crystal  symmetry  functional  result
yttrium disulfide  P21/c, no. 14  r2SCAN meta-GGA  electron effective mass me* along the c direction 0.33 m_0; electron effective mass me* along the b direction 0.35 m_0; electron effective mass along [100] 0.59 m_0
CdZnSi2P4  I-4, no. 82  r2SCAN meta-GGA  electron mass m* in the basal (ab) plane 0.34 m_0; electron effective mass me* along the c direction 0.95 m_0